Calculated properties

| formula | system | functional | remark | ΔE‡ for 10 Å migration from the lowest-energy site [eV] |
|---|---|---|---|---|
| Ir atom inserted into amorphous Nb2O5 | net charge +3, mean of the cells | DD-PBE0 on r2SCAN geometries | not checked against measurements; a learned potential made the glass; a lower path may be missing; a saddle is unconfirmed; the glass settles at the lowest site, which raises the barrier | 3.12 |
| an extra Ni atom in borophosphosilicate glass with three B and two P to 14 Si | charge 0, mean over cells | PBEsol on r2SCAN geometries | not checked against measurements; the glass is a bond-switching model; an electronic state is unsure | 1.63 |
| an extra Ga atom in amorphous SiO2 of low density | charge +1, mean over cells | r2SCAN | not checked against measurements; the glass is a bond-switching model | 0.36 |
| Co atom inserted into amorphous Y2Si2O7 | net charge +2, mean of the cells | DD-PBE0 on r2SCAN geometries | not checked against measurements; a learned potential made the glass; a lower path may be missing | 2.53 |
| an extra Pt atom in amorphous InGaZnO4 | charge +2, mean over cells | HSE06 on r2SCAN geometries | not checked against measurements; a learned potential made the glass | 3.32 |
| interstitial Mo in a-SiOₓ with stoichiometry parameter x = 1.75 | net charge 0, mean of the cells | r2SCAN+rVV10 on r2SCAN geometries | not checked against measurements; the glass is a bond-switching model | 2.13 |
| Ag atom inserted into amorphous HfO2 | net charge 0, mean of the cells | DD-PBE0 on r2SCAN geometries | not checked against measurements; a learned potential made the glass; a lower path may be missing; charge or spin leaves the guest in some cells; may be too low, as a lower state was found | 2.87 |
| an extra Ni atom in porous organosilicate glass (SiCOH) with two methyl groups to three Si | charge +1, mean over cells | r2SCAN+rVV10 on r2SCAN geometries | not checked against measurements; the glass is a bond-switching model | 1.09 |